Computed values

Compound & Space group & Case & Functional & Result \\
\hline
CuAl2-type dichromium boride & - & bromine substituting for boron, substituted fraction x = 1/8 & HISS & density of states within about 0.4 eV of the Fermi energy 0.375 states/eV per atom \\
GeBi2S2Te2 & R3m & sheet, 1 layer & GW (G0W0@PBEsol) & calculated bandgap energy 1.15 eV \\